Simulation summary

Compound; System; Theory; Remark; Lowest-formation-energy charge state at the VBM of monoclinic HfO2 [e]; Equilibrium charge state q for EF at the monoclinic HfO2 CBM [e]
Nb on Hf's site near the interface of monoclinic HfO2(001) on amorphous SiO2; m-HfO2, 1.0 Å from interface 2, 7×O coordination; TASK; "one site in one model; shallow levels aren't counted"; 1; -1